First-principles data

Calculations on the TiWCu (100) surface (P4/nmm) (film 4.7 angstroms in thickness) with DFT (r2SCAN) yield a surface energy per unit area of 2.88 J/m2.
With hybrid DFT (HSE06), we obtain for the TlBr (10-10) surface (P6_3/mmc) (film 11.6 angstroms in thickness) a surface energy per unit area of 0.09 J/m2.
Calculations on the ZrCoGa2 (001) surface (Cmcm) (film 9.5 angstroms in thickness) with hybrid DFT (HSE06) (remark: doubtful: it includes the strain energy of another functional's geometry) yield a surface energy per unit area of 2.02 J/m2.
Calculations on the U2N2Te (101) surface (I4/mmm) (film 11.0 angstroms in thickness) with hybrid DFT (HSE06) (remark: doubtful: it includes the strain energy of another functional's geometry) yield a surface energy per unit area of 0.90 J/m2.